First-principles data

the orthorhombic InS(100)/tetragonal Ga₂AsP(100) [zincblende (110)] interface was studied in r2SCAN+rVV10, where its W_sep equals 0.65 J/m2, its shortest film–substrate distance equals 2.30 angstrom and its interface dipole barrier equals 0.25 eV.
a-Ti₀.₈Mg₀.₂O₁.₈/GaN was studied in r2SCAN with hybrid band edges (remark: a learned potential made the glass), where its hole barrier from GaN into Ti₀.₈Mg₀.₂O₁.₈ equals 1.072 eV.